* BaGe7P12 [R-3], at 300 K: r²SCAN upper cut-off frequency enclosing 50% of the integrated spectral thermal conductivity κ(ω) 59 1/cm, upper cut-off frequency enclosing 90% of the integrated spectral thermal conductivity κ(ω) 140 1/cm
* InIr2Ta2Sb [#122], at 600 K: r²SCAN upper cut-off frequency enclosing 50% of the integrated spectral thermal conductivity κ(ω) 65 1/cm, upper cut-off frequency enclosing 90% of the integrated spectral thermal conductivity κ(ω) 128 1/cm
* Ba2PtH6 [Cmce], at 300 K: r²SCAN upper cut-off frequency enclosing 50% of the integrated spectral thermal conductivity κ(ω) 45 1/cm, upper cut-off frequency enclosing 90% of the integrated spectral thermal conductivity κ(ω) 91 1/cm
* NbNaS2 [#194], at 600 K: r²SCAN upper cut-off frequency enclosing 50% of the integrated spectral thermal conductivity κ(ω) 102 1/cm, upper cut-off frequency enclosing 90% of the integrated spectral thermal conductivity κ(ω) 169 1/cm
* Cu2O3 [R-3c], at 600 K: r²SCAN upper cut-off frequency enclosing 50% of the integrated spectral thermal conductivity κ(ω) 102 1/cm, upper cut-off frequency enclosing 90% of the integrated spectral thermal conductivity κ(ω) 242 1/cm
* orthorhombic barium disilicide, at 600 K: r²SCAN upper cut-off frequency enclosing 50% of the integrated spectral thermal conductivity κ(ω) 31 1/cm, upper cut-off frequency enclosing 90% of the integrated spectral thermal conductivity κ(ω) 70 1/cm
* SnBaS3 [#62], at 300 K: r²SCAN+rVV10 upper cut-off frequency enclosing 50% of the integrated spectral thermal conductivity κ(ω) 42 1/cm, upper cut-off frequency enclosing 90% of the integrated spectral thermal conductivity κ(ω) 102 1/cm
* copper zinc silicon selenide [#82], at 300 K: r²SCAN upper cut-off frequency enclosing 50% of the integrated spectral thermal conductivity κ(ω) 30 1/cm, upper cut-off frequency enclosing 90% of the integrated spectral thermal conductivity κ(ω) 63 1/cm
* Ir2ZnS4 [#227], at 600 K: r²SCAN upper cut-off frequency enclosing 50% of the integrated spectral thermal conductivity κ(ω) 59 1/cm, upper cut-off frequency enclosing 90% of the integrated spectral thermal conductivity κ(ω) 105 1/cm
* anti-PbCl2-type caesium sulfide, at 300 K: r²SCAN+rVV10 upper cut-off frequency enclosing 50% of the integrated spectral thermal conductivity κ(ω) 25 1/cm, upper cut-off frequency enclosing 90% of the integrated spectral thermal conductivity κ(ω) 74 1/cm
* Cu3Au-type InPt3, at 300 K: r²SCAN upper cut-off frequency enclosing 50% of the integrated spectral thermal conductivity κ(ω) 54 1/cm, upper cut-off frequency enclosing 90% of the integrated spectral thermal conductivity κ(ω) 120 1/cm
* Hf2ON2 [I4/mmm], at 600 K: r²SCAN upper cut-off frequency enclosing 50% of the integrated spectral thermal conductivity κ(ω) 62 1/cm, upper cut-off frequency enclosing 90% of the integrated spectral thermal conductivity κ(ω) 374 1/cm
* T′-phase praseodymium cuprate, at 600 K: r²SCAN upper cut-off frequency enclosing 50% of the integrated spectral thermal conductivity κ(ω) 89 1/cm, upper cut-off frequency enclosing 90% of the integrated spectral thermal conductivity κ(ω) 412 1/cm
* FeBa2SbS5 [#62], at 300 K: r²SCAN+rVV10 upper cut-off frequency enclosing 50% of the integrated spectral thermal conductivity κ(ω) 32 1/cm, upper cut-off frequency enclosing 90% of the integrated spectral thermal conductivity κ(ω) 64 1/cm
* SrZn2O3 [Immm], at 300 K: r²SCAN upper cut-off frequency enclosing 50% of the integrated spectral thermal conductivity κ(ω) 72 1/cm, upper cut-off frequency enclosing 90% of the integrated spectral thermal conductivity κ(ω) 253 1/cm
* lithium iron silicate [#14], at 600 K: r²SCAN+U upper cut-off frequency enclosing 50% of the integrated spectral thermal conductivity κ(ω) 66 1/cm, upper cut-off frequency enclosing 90% of the integrated spectral thermal conductivity κ(ω) 166 1/cm